DFT results

formula & symmetry & case & theory & remark & result \\
\hline
Ruddlesden-Popper distrontium titanate & - & +3% axial strain in the [110] direction & HSE03 & - & calculated lowest direct bandgap 3.290 eV \\
SnCaTeO$_6$ & P312 & - & RS-DDH & - & calculated lowest direct bandgap 5.963 eV \\
Zn5STe4 & I-4 & - & DD-PBE0 & - & calculated lowest direct bandgap 1.920 eV; median energy of optical transitions 5.089 eV \\
Al$_{10}$GaInN$_{10}$As$_2$ & P1 & - & HSE06 & doubtful & calculated lowest direct bandgap 0.361 eV \\
SnPbMgTe$_3$ & P3m1 & - & evGW0@r²SCAN & - & calculated lowest direct bandgap 1.007 eV \\
hexagonal SrNiO3 & P63/mmc & +3% uniaxial strain along [1-100], other dimensions held & HSE06 & - & calculated lowest direct bandgap 3.287 eV; harmonic average of the effective mass of holes over crystal directions 2.241 mₑ; elastic strain energy 5.683 meV/atom; tension-positive uniaxial stress 4.877 GPa \\
Pb2Sn2Se3Te & Amm2 & - & r²SCAN+SOC & doubtful: the gap is so narrow that the bands may be crossed or inverted & calculated lowest direct bandgap 0.472 eV \\
C8H6S2 & P21/c & +2.4% shear strain between [001] and [010] & HSE06+D3(BJ) & - & calculated lowest direct bandgap 3.488 eV; elastic strain energy 0.140 meV/atom; shear stress 0.144 GPa \\